{"formula": "RbKNa", "sg": "Imma", "xc": "r²SCAN+rVV10", "theoretical bandgap [eV]": 0.0}
{"formula": "CaB₃C₃", "sg": "P6̄2m, #189", "xc": "r²SCAN+rVV10", "density [g/cc]": 2.17, "formation energy with respect to competing phases [meV per atom]": 165, "E_coh [eV per atom]": 6.51, "electronic density of states at the Fermi level N(EF) [per eV per atom]": 0.27}